Calculated properties

We ran r²SCAN+rVV10 on the band of the O-H stretch of hydrogen-bonded OH bonded to Si (the highest in wavenumber of 3 such; one mode per cell) at the reacting site after the step O-H* + SiMe3(NMe2) → O-SiMe2(NMe2)* + CH4 on OH-terminated amorphous SiO2 (4.1 OH nm⁻²) (cell area 1.5 nm²) (remark: one small patch, and a learned potential made the glass; the product may have lower forms) and found that its average length of the stretching bonds is 0.982 angstrom and its H···O H-bond distance is 1.79 angstrom.
When the reaction Ti(C6H6)2(g) + AlH3(N(CH3)3)(g) → TiAl(s) + 11/6 C6H6(g) + N(CH3)3(g) + CH4(g) is calculated with ωB97M-V with measured sublimation enthalpies and rev-vdW-DF2's formation energy of the solid (remark: this method missed its lab check), the reaction enthalpy ΔH at T = 298 K is -2.44 eV.
We ran DFT-r2SCAN on an O atom (bonded to 1 In, 2 Ga and 1 Zn; 2.73 Å from the defect) at an O vacancy (charge +2; the missing O was bonded to 2 Ga and 1 Zn; nearest metals Ga at 1.9 Å, Ga at 2.0 Å, Zn at 2.7 Å, Zn at 2.8 Å and Zn at 3.2 Å) in a-InGaZnO4 cooled at a rate of 3 × 10¹² K/s (remark: such values missed their lab check; a learned potential made the glass) and found that its ¹⁷O C_Q is 2.22 MHz and its ηQ is 0.69.
We ran RPBE on r²SCAN geometries on an added Mg atom in a-Ta50Si20N30 (seeded in the largest open-volume sites and relaxed, site-averaged) (remark: the same calculation in r2SCAN missed its lab check; a learned potential made the glass; other atoms move most in some hops; single hops understate the barrier to diffusion) and found that its minimum single-hop barrier is 1.35 eV and its solution energy at the easiest hop's saddle against bulk Mg is 2.23 eV.
We ran ωB97M-V//ωB97X-D3(BJ) on the gas-phase ion-pair formation e⁻ + BMeEt → BMe⁺ + C2H5⁻ + e⁻ (remark: not checked against measurements) and found that its thermochemical threshold at 0 K is 12.00 eV.
We ran PW6B95-D3(BJ)//ωB97X-D3(BJ) on the product complex of the gas-phase ligand exchange BCl3 + Al(CH3)3 → BCl2CH3 + Al(CH3)2Cl (singlet) (remark: not checked against measurements) and found that its enthalpy relative to the separated reactants at 298 K is -155.0 kJ/mol.
We ran r²SCAN with half a core hole on the O atom (of those within 4 Å) whose 1s level changes most at an O vacancy (charge 0) in amorphous oxide with a metal composition of In:Ga:Zn = 4:1:1 (remark: such values missed their lab check; a learned potential made the glass; some sites may ionize in a larger cell; some sites aren't minima in HSE06; some sites include a lasting rearrangement of the glass) and found that its first-moment (centroid) shift ΔE of the O K-edge absorption versus the same atom in the defect-free host, mean for 12 sites is -0.20 eV, its O K-edge absorption centroid shift relative to the same atom without the defect, minimum over 12 sites is -0.47 eV, its first-moment (centroid) shift ΔE of the O K-edge absorption versus the same atom in the defect-free host, highest of 12 sites is 0.07 eV and its 1σ scatter of the O K-edge XAS center-of-gravity shift over 12 sites is 0.20 eV.
When the gas-phase ion-pair formation e⁻ + Mo(NtBu)(NH2)2 → Mo(NH2)2⁻ + NtBu⁺ (rearranged) + e⁻ is calculated with PBE0-D3(BJ)//ωB97X-D3(BJ) (remark: not checked against measurements; the double hybrid and the other functionals disagree; a ground state's spin is unsure), the thermochemical threshold at 0 K is 9.82 eV.
We ran r²SCAN+rVV10 on polar Pca2₁ ZrO2 containing Cr on 12.5% of cation sites together with compensating O-site vacancies on 3.12% of O sites (fully relaxed, single Zr28Cr4O62 SQS) and found that its ⟨Z*⟩ of Cr is 3.41 e, its ⟨Z*⟩ of Zr is 5.34 e and its ⟨Z*⟩ of O is -2.63 e.
We ran DFT-PBEsol on polar orthorhombic (Pca21) Hf0.5Zr0.5O2 with Gd on 6.25% of the cation sites and F on 3.12% of the anion sites (stress-free, one quasi-random Hf15Zr15Gd2O62F2 cell, uniform polarization reversal with oxygen crossing the cation planes, through Pbcm) (remark: the same calculation in r2SCAN+rVV10 missed its lab check; real films switch at far lower fields) and found that its intrinsic switching field from the maximum slope of the energy path, forward is 15.7 MV/cm and its Ec,int from the path's maximum slope, backward direction is 15.7 MV/cm.
We ran RPBE + harmonic transition-state theory on rescaled rev-vdW-DF2 geometries and vibrations on outward H diffusion at Ir(111) (the most weakly bound atom of an adsorbed layer of 10.3 H atoms/nm² (6 per cell), with the others left on the surface, from its most stable site up to 2.15 Å deep to that on the surface, no tunneling) (remark: not checked against measurements; metastable, as a structure with another adatom moved lies lower; a lower route may have been missed; the saddle leads to a state with another adatom moved) and found that its base-10 logarithm of the rate constant in s⁻¹ at 200 °C is 12.8, its base-10 logarithm of the rate constant in s⁻¹ at 300 °C is 12.8 and its base-10 logarithm of the rate constant in s⁻¹ at 400 °C is 12.9.
We ran r²SCAN+rVV10 on the Ru monomer on Cu(100) with a quarter of the first-layer atoms replaced by Si (remark: the adatom is metastable, as it's lower once it enters or rearranges the surface; functionals disagree on its spin; the added element's arrangement is assumed) and found that its energy change on exchange with a surface atom is -1.052 eV.
When an isolated Ti⁰–Tc⁰ atom pair (state: lowest found, energy reference: free atoms) is calculated with scalar-relativistic LDA (remark: not checked against measurements), the potential energy of interaction with the atoms 1.2 Å apart is 26.43 eV, the potential energy of interaction with the atoms 1.3 Å apart is 11.10 eV, the potential energy of interaction with the atoms 1.4 Å apart is 1.975 eV, the potential energy of interaction with the atoms 1.5 Å apart is -3.141 eV, the potential energy of interaction with the atoms 1.6 Å apart is -5.715 eV and the potential energy of interaction with the atoms 1.8 Å apart is -6.873 eV.
When the reaction C2H2* → 2 CH* on Rh(111) is calculated with RPBE//rev-vdW-DF2 (remark: not checked against measurements), the ΔE of reaction with adsorbates at infinite separation is -0.40 eV.
When one oxygen atom incorporated on the titanium sublattice of Ti5Si3 at 5.1 Å below the Si/Ti-terminated (0001) face (O does not stay on-site when relaxed) is calculated with rev-vdW-DF2 (remark: metastable, as the impurity lies lower away from the site), the height of O relative to the top atomic plane of the clean surface is -6.50 angstrom, the distance of O from the ideal lattice position is 2.39 angstrom, the O–Ti nearest-neighbour distance is 2.07 angstrom, the q_Bader(O) is -1.32 e and the maximum displacement of the host atoms is 0.15 angstrom.
When the reaction Hf-O + HF → Hf-F + H-O of one molecule with one Hf-O bond in amorphous-phase Hf2Si2O5N2 (at one 1.89 Å bond picked as typical, with the attacked Hf bonded to 3 O and 2 N, and the leaving O to 1 Si and 1 Hf at an angle of 157° to the bond) is calculated with rev-vdW-DF2 on r²SCAN+rVV10 geometries (remark: barely checked against measurements; a learned potential made the glass; probably about 0.2 eV too low, to judge by coupled cluster on molecules; the search is unsure in glasses with a metal; the attacked bond doesn't fully break), the ΔE‡ (relative to the separated gas molecule and glass) is 0.55 eV and the activation energy Ea from the lowest-energy pre-reaction state at the bond is 1.05 eV.